{"formula": "amorphous InGaZnO4 of low density (5.24 g/cm³)", "case": "Zn atom (bonded to 3 O; to 4 O without the defect; 1.62 Å from the defect) at an O vacancy (charge 0; the missing O was bonded to 1 Ga and 2 Zn; nearest metals Ga at 1.4 Å, Zn at 1.6 Å, Zn at 2.4 Å, Zn at 3.2 Å and In at 3.5 Å)", "xc": "DFT (r2SCAN)", "remark": "not checked against measurements; a learned potential made the glass; with the core hole its sign may differ", "Zn 1s binding energy shift in the initial-state approximation, relative to the Zn mean in the pristine film [eV]": 0.35, "change in the atom's initial-state Zn 1s binding energy on introducing the defect [eV]": 0.79}
{"formula": "amorphous In-Ga-Zn oxide (In:Ga:Zn = 1:1:4)", "case": "Zn atom (bonded to 4 O; 3.93 Å from the defect) at an O vacancy holding one H (charge -1; as H on metal; the missing O was bonded to 4 Zn; nearest metals Zn at 1.5 Å, Zn at 1.7 Å, In at 2.1 Å, Zn at 2.7 Å and Zn at 3.3 Å)", "xc": "DFT (r2SCAN)", "remark": "not checked against measurements; a learned potential made the glass; it may ionize in a larger cell; metals trap two of the electrons, and in HSE06 such forms are almost never as stable as charge +1; without the cell's charged background, about 0.2 eV higher per unit of positive charge; with the core hole its sign may differ", "Zn 1s binding energy shift in the initial-state approximation, relative to the Zn mean in the pristine film [eV]": 0.03, "change in the atom's initial-state Zn 1s binding energy on introducing the defect [eV]": 0.08}